compound, system, method, remark, min. W-W bond distance [Å], largest bond length d(W–W) [Å], tungsten–nitrogen bond distance to the adsorbate [Å]
pristine W(110), "surface W atom (bonded to 10 W, and to N of the adsorbate; 0.1 Å above the adsorbate-free surface's top heavy atom; one of 2 alike) beside intact adsorbed NH2, 0.88 nm⁻² coverage", r²SCAN+rVV10, "at best metastable, as a reacted form is lower", 2.72, 3.20, 2.17